Crystal	Space group	Case	Theory	Mean transverse strain ε_trans [%]
Na2Mn2AsSb	#99	uniaxially strained by +2.4% along [110]	PBEsol	-0.513